DFT results

[DFT-r2SCAN] Ta₂Co₃Zn₂ intermetallic (R3̄m): electrons per atom (filled shells, Ta 5d) = 4.2, band centre from the Fermi level (filled shells, Ta 5d) = -2.89 eV, electrons per atom (filled shells, Co 3d) = 7.9, band centre from the Fermi level (filled shells, Co 3d) = -2.11 eV, electrons per atom (filled shells, Zn 3d) = 9.9, band centre from the Fermi level (filled shells, Zn 3d) = -7.30 eV
[r2SCAN+U] chromium tin molybdenum oxide (CrSnMoO₆) (P4₂nm): electrons per atom (filled shells, Mo 4d) = 3.5, band centre from the valence band top (filled shells, Mo 4d) = -4.27 eV, electrons per atom (filled shells, O 2p) = 5.0, band centre from the valence band top (filled shells, O 2p) = -3.53 eV
[DFT-r2SCAN] lanthanum oxyorthosilicate (La₂SiO₅) (C2/c): electrons per atom (filled shells, La 5d) = 1.1, band centre from the valence band top (filled shells, La 5d) = -2.06 eV, electrons per atom (filled shells, La 4f) = 0.2, band centre from the valence band top (filled shells, La 4f) = -1.08 eV, electrons per atom (filled shells, Si 3p) = 0.9, band centre from the valence band top (filled shells, Si 3p) = -3.57 eV
[DFT-r2SCAN] iridium silver boride (Ir₄Ag₂B₃) (Amm2): electrons per atom (filled shells, Ir 5d) = 7.9, band centre from the Fermi level (filled shells, Ir 5d) = -3.70 eV, electrons per atom (filled shells, Ag 4d) = 9.8, band centre from the Fermi level (filled shells, Ag 4d) = -4.55 eV, electrons per atom (filled shells, B 2p) = 2.5, band centre from the Fermi level (filled shells, B 2p) = -5.26 eV
[DFT-r2SCAN] plutonium hexaboride (PuB₆) (Pm3̄m): electrons per atom (filled shells, Pu 6d) = 1.6, band centre from the Fermi level (filled shells, Pu 6d) = -5.56 eV, electrons per atom (filled shells, Pu 5f) = 5.6, band centre from the Fermi level (filled shells, Pu 5f) = -0.84 eV, electrons per atom (filled shells, B 2p) = 2.4, band centre from the Fermi level (filled shells, B 2p) = -5.66 eV
[DFT-r2SCAN] Ba2InGa2 (C2/c): electrons per atom (filled shells, Ba 5p) = 5.9, band centre from the Fermi level (filled shells, Ba 5p) = -14.08 eV, electrons per atom (filled shells, In 5s) = 1.4, band centre from the Fermi level (filled shells, In 5s) = -5.08 eV, electrons per atom (filled shells, In 5p) = 2.4, band centre from the Fermi level (filled shells, In 5p) = -1.89 eV
[DFT-r2SCAN] SrZnIn intermetallic (Pnma): electrons per atom (filled shells, Zn 3d) = 10, band centre from the Fermi level (filled shells, Zn 3d) = -7.23 eV, electrons per atom (filled shells, In 5s) = 1.6, band centre from the Fermi level (filled shells, In 5s) = -5.39 eV, electrons per atom (filled shells, In 5p) = 3.3, band centre from the Fermi level (filled shells, In 5p) = -1.63 eV
[DFT-r2SCAN] VCr₂Pt₉ intermetallic (P4/mmm): electrons per atom (filled shells, V 3d) = 3.7, band centre from the Fermi level (filled shells, V 3d) = -2.30 eV, electrons per atom (filled shells, Cr 3d) = 4.9, band centre from the Fermi level (filled shells, Cr 3d) = -2.09 eV, electrons per atom (filled shells, Pt 5d) = 8.9, band centre from the Fermi level (filled shells, Pt 5d) = -3.76 eV
[r2SCAN+rVV10] K2PdICl3 (Amm2): electrons per atom (filled shells, Cl 3p) = 5.6, band centre from the valence band top (filled shells, Cl 3p) = -3.04 eV
[DFT-r2SCAN] Ba₃H₅Cl (Cmcm): electrons per atom (filled shells, Ba 5p) = 6.0, band centre from the valence band top (filled shells, Ba 5p) = -12.09 eV, electrons per atom (filled shells, H 1s) = 1.6, band centre from the valence band top (filled shells, H 1s) = -1.33 eV, electrons per atom (filled shells, Cl 3p) = 5.8, band centre from the valence band top (filled shells, Cl 3p) = -3.64 eV
[r2SCAN+U] FeTi₅P₆O₂₄ (P1): electrons per atom (filled shells, Fe 3d) = 6.1, band centre from the valence band top (filled shells, Fe 3d) = -3.50 eV, electrons per atom (filled shells, Ti 3d) = 2.0, band centre from the valence band top (filled shells, Ti 3d) = -4.12 eV, electrons per atom (filled shells, P 3p) = 1.0, band centre from the valence band top (filled shells, P 3p) = -7.61 eV
[r2SCAN+rVV10] PuBr₂Cl₅ (C2/m): electrons per atom (filled shells, Pu 6d) = 2.4, electrons per atom (filled shells, Pu 5f) = 5.0, band centre from the valence band top (filled shells, Pu 5f) = -1.73 eV, electrons per atom (filled shells, Br 4p) = 5.0, band centre from the valence band top (filled shells, Br 4p) = -1.92 eV, electrons per atom (filled shells, Cl 3p) = 5.1
[r2SCAN+rVV10] C8H8Br2CoN4 (I4122): electrons per atom (filled shells, H 1s) = 0.6, band centre from the valence band top (filled shells, H 1s) = -6.52 eV, electrons per atom (filled shells, Br 4p) = 5.7, band centre from the valence band top (filled shells, Br 4p) = -1.37 eV
[r2SCAN+rVV10] LaAcTh2Sb4 (P2/m): electrons per atom (filled shells, La 5d) = 2.0, electrons per atom (filled shells, La 4f) = 0.2, band centre from the Fermi level (filled shells, La 4f) = -1.77 eV, electrons per atom (filled shells, Ac 6d) = 2.2, electrons per atom (filled shells, Ac 5f) = 0.4, band centre from the Fermi level (filled shells, Ac 5f) = -3.30 eV
[DFT-r2SCAN] silver ruthenium oxide (Ag₂Ru₂O₇) (Fd3̄m): electrons per atom (filled shells, Ag 4d) = 9.5, band centre from the Fermi level (filled shells, Ag 4d) = -2.69 eV, electrons per atom (filled shells, Ru 4d) = 5.6, band centre from the Fermi level (filled shells, Ru 4d) = -4.45 eV, electrons per atom (filled shells, O 2p) = 4.8, band centre from the Fermi level (filled shells, O 2p) = -3.72 eV
[r2SCAN+rVV10] CoTeS (P3m1): electrons per atom (filled shells, Co 3d) = 7.8, band centre from the Fermi level (filled shells, Co 3d) = -1.92 eV, electrons per atom (filled shells, Te 5s) = 1.9, band centre from the Fermi level (filled shells, Te 5s) = -11.57 eV, electrons per atom (filled shells, Te 5p) = 4.0, band centre from the Fermi level (filled shells, Te 5p) = -3.48 eV
[DFT-r2SCAN] yttrium cobalt silicide (Y₂CoSi₃) (Fmmm): electrons per atom (filled shells, Y 4d) = 2.1, band centre from the Fermi level (filled shells, Y 4d) = -2.51 eV, electrons per atom (filled shells, Co 3d) = 8.1, band centre from the Fermi level (filled shells, Co 3d) = -1.35 eV, electrons per atom (filled shells, Si 3p) = 3.0, band centre from the Fermi level (filled shells, Si 3p) = -3.28 eV
[DFT-r2SCAN] PtAu14Sn (Amm2): electrons per atom (filled shells, Pt 5d) = 9.2, band centre from the Fermi level (filled shells, Pt 5d) = -2.82 eV, electrons per atom (filled shells, Au 5d) = 9.8, band centre from the Fermi level (filled shells, Au 5d) = -4.38 eV, electrons per atom (filled shells, Sn 5s) = 1.6, band centre from the Fermi level (filled shells, Sn 5s) = -7.79 eV
[r2SCAN+U] barium lanthanum iron oxide (Ba₂LaFeO₅) (P2₁/c): electrons per atom (filled shells, Fe 3d) = 5.8, band centre from the valence band top (filled shells, Fe 3d) = -4.77 eV, electrons per atom (filled shells, O 2p) = 5.1, band centre from the valence band top (filled shells, O 2p) = -1.65 eV
[DFT-r2SCAN] Ti₅Fe₄Pt intermetallic (P4/mmm): electrons per atom (filled shells, Ti 3d) = 2.9, band centre from the Fermi level (filled shells, Ti 3d) = -2.12 eV, electrons per atom (filled shells, Fe 3d) = 6.9, band centre from the Fermi level (filled shells, Fe 3d) = -2.10 eV, electrons per atom (filled shells, Pt 5d) = 8.9, band centre from the Fermi level (filled shells, Pt 5d) = -4.47 eV
[r2SCAN+U] manganese iron fluoride (MnFeF₄) (Pnc2): electrons per atom (filled shells, Mn 3d) = 5.1, band centre from the valence band top (filled shells, Mn 3d) = -2.60 eV, electrons per atom (filled shells, Fe 3d) = 6.1, band centre from the valence band top (filled shells, Fe 3d) = -3.38 eV, electrons per atom (filled shells, F 2p) = 5.7, band centre from the valence band top (filled shells, F 2p) = -5.44 eV
[DFT-r2SCAN] iron cobalt germanide (Fe₁₂CoGe₃) (Pm3̄m): electrons per atom (filled shells, Ge 4p) = 3.4, band centre from the Fermi level (filled shells, Ge 4p) = -4.71 eV
[r2SCAN+rVV10] C₁₄H₁₃N₄O₆V (P1̄): electrons per atom (filled shells, N 2p) = 2.9, band centre from the valence band top (filled shells, N 2p) = -5.85 eV, electrons per atom (filled shells, H 1s) = 0.7, band centre from the valence band top (filled shells, H 1s) = -6.00 eV
[DFT-r2SCAN] Ni₆RhZn intermetallic (Fmmm): electrons per atom (filled shells, Ni 3d) = 8.8, band centre from the Fermi level (filled shells, Ni 3d) = -2.17 eV, electrons per atom (filled shells, Rh 4d) = 8.5, band centre from the Fermi level (filled shells, Rh 4d) = -3.03 eV, electrons per atom (filled shells, Zn 3d) = 10, band centre from the Fermi level (filled shells, Zn 3d) = -7.37 eV